crystal & case & method & remark & result \\
\hline
O vacancy plus N close to the interface between monoclinic-phase HfO2(001) and amorphous SiO2 & 1.5 Å into the monoclinic HfO2 from interface 1 & HSE & one site in one model & total spin magnetization in charge state +2 1 Bohr magnetons; d(N–O), shortest bond of the N atom, q = +2 1.331 angstrom; IAO partial charge on N (charge state +2) -0.37 e; largest atomic Hirshfeld spin population, on N, charge state +2 0.53 Bohr magnetons \\
single oxygen vacancy with an added NH unit near the amorphous HfO2/amorphous In2O3 heterointerface & 0.6 Å into the amorphous In2O3 from interface 1 & HSE & one site in one model; the passivant doesn't stay bonded at the defect; the defect moves or rebonds away from this site & total spin magnetization in charge state +5 1 Bohr magnetons; largest atomic Hirshfeld spin population, on N, charge state +5 0.54 Bohr magnetons \\
As vacancy near the pseudomorphic In0.5Ga0.5As/InP(001) interface & 6.6 Å into the In0.5Ga0.5As from interface 1, at a site bonded to 2 Ga + 2 In & HSE & one site in one model & total spin magnetization in charge state -2 1 Bohr magnetons; minimum cross-vacancy Ga-In distance, q = -2 2.75 angstrom; largest atomic Hirshfeld spin population, on Ga, charge state -2 0.18 Bohr magnetons \\
H interstitial near the polar-face interfaces of SiO2 on 4H-SiC, model 3 & 5.0 Å into the amorphous SiO2 from interface 1, the Si face, (0001), of 4H-SiC against SiO2, bonded to 1 O at charge +1, bonded to 1 Si at charge -1 & HSE & one site in one model & total spin magnetization in charge state +1 0.00 Bohr magnetons; d(H–O), shortest bond of the H atom, q = +1 0.993 angstrom; IAO partial charge on H (charge state +1) 0.43 e \\
Mg_Al near the a-Al2O3/a-InGa3Zn2O8 interface & 0.0 Å into the amorphous InGa3Zn2O8 from interface 1, at a site bonded to 5 O & HSE & one site in one model & total spin magnetization in charge state +1 0.00 Bohr magnetons; d(Mg–O), shortest bond of the Mg atom, q = +1 1.874 angstrom; IAO partial charge on Mg (charge state +1) 1.71 e \\
O vacancy with added N near the Al2O3/GaN(0001) interface & 0.8 Å into the amorphous Al2O3 from interface 1, the Ga face, (0001), of GaN against Al2O3 & HSE & one site in one model & total spin magnetization in charge state +1 0.00 Bohr magnetons; d(N–O), shortest bond of the N atom, q = +1 1.462 angstrom; IAO partial charge on N (charge state +1) -0.58 e \\
single Br atom on free-standing 1H-WS2 (monolayer), two S vacancies, one per face, at the shortest possible distance & at the transition state for passing through & HSE06-D3(BJ) on r²SCAN+rVV10 geometries & bonds of the sheet break open; new bonds form within the sheet; an electronic state is unsure & total magnetic moment 1 Bohr magnetons; theoretical Γ-point band gap (79-atom sheet supercell) 0.91 eV \\
oxygen interstitial close to the amorphous HfO2/amorphous In3GaZn2O8 interface & 1.0 Å into the amorphous HfO2 from interface 1, bonded to 2 Hf + 1 O + 1 Zn at charge +2, bonded to 1 Hf + 1 In + 1 Zn at charge -2 & HSE & one site in one model & total spin magnetization in charge state -2 0.00 Bohr magnetons; d(O–Zn), shortest bond of the O atom, q = -2 1.955 angstrom; IAO partial charge on O (charge state -2) -0.98 e \\
unsupported single-layer h-BN containing one N monovacancy (V_N) with a single Cl atom on it & the relaxed defect's two sides differ, and one is called the upper, at the transition state for passing through & HSE06-D3(BJ) on r²SCAN+rVV10 geometries & - & total magnetic moment 2 Bohr magnetons; theoretical Γ-point band gap (71-atom sheet supercell) 2.43 eV \\
one H atom on free-standing monolayer h-BN with a four-atom hole (one B and its three neighbours) & at the transition state for passing through & rev-vdW-DF2 on r²SCAN+rVV10 geometries & bonds of the sheet break open & total magnetic moment 1 Bohr magnetons \\
interstitial O atom near the interface of a HfO2 layer on Si(001) & 0.9 Å into the Si from interface 2, the lower (001) face of Si against HfO2, bonded to 2 Si at charge 0, bonded to 2 Si at charge -2 & HSE & one site in one model & total spin magnetization in charge state 0 0.00 Bohr magnetons; d(O–Si), shortest bond of the O atom, q = 0 1.614 angstrom; IAO partial charge on O (charge state 0) -0.92 e \\
free-standing monolayer 1H-MoSe2 with O in place of one Se of the upper face & in a periodic sheet of 81 atoms & r²SCAN+rVV10 & - & total magnetic moment 0.00 Bohr magnetons; radius of the widest straight channel through the sheet (to the nuclei) 1.84 Å; largest displacement of an atom as the defect relaxes 0.25 Å \\